Calculated properties

PaRhBa<sub>2</sub>O<sub>6</sub> (No. 225) was studied in r²SCAN, where its V/N equals 15 Å3/atom.

Within r2SCAN+rVV10, C9H11ClN4 (P-1) is found to have a hole effective mass at 9° from [1−11] of 9.0 mₑ and an effective mass of holes at 23° to the ac-plane normal of 10 mₑ.

C7H9NO (P21/c) was studied in r2SCAN+rVV10, where its occupation n_2p per N atom equals 4.1 and its centre of gravity of the occupied N 2p states with respect to the top of the valence band equals -6.14 eV.

Within r²SCAN, Pd<sub>8</sub>W (No. 139) is found to have a total DOS at the Fermi energy calculated with SOC of 0.65 per eV per atom.

ZnNiCa (No. 194) was studied in r²SCAN, where its absorption cross section per unit volume of a small sphere in water from 400 to 700 nm equals 19 μm²/μm³ and its absorption cross section per unit volume of a small sphere in water from 700 to 1350 nm equals 7.1 μm²/μm³.

InSb<sub>2</sub>Se (No. 11) was studied in r2SCAN+rVV10, where its average In Bader charge equals 0.84 e, its average Sb Bader charge equals -0.01 e and its average Se Bader charge equals -0.82 e.

Within r2SCAN+U, Co<sub>2</sub>NiF<sub>6</sub> (No. 136) is found to have an elastic constant C<sub>11</sub> of 132 GPa, an elastic constant C<sub>12</sub> of 114 GPa, an elastic constant C<sub>13</sub> of 94.4 GPa, an elastic constant C<sub>33</sub> of 212 GPa, an elastic constant C<sub>44</sub> of 40.7 GPa and an elastic constant C<sub>66</sub> of 95.4 GPa.

Within r2SCAN+rVV10, PuSe<sub>2</sub>Br<sub>2</sub> (No. 2) is found to have an effective DOS N<sub>v</sub> (T = 300 K) of 1.3e+21 per cm³ and a valence-band separation E<sub>v1</sub> − E<sub>v2</sub> within the VBM spin channel of 0.12 eV.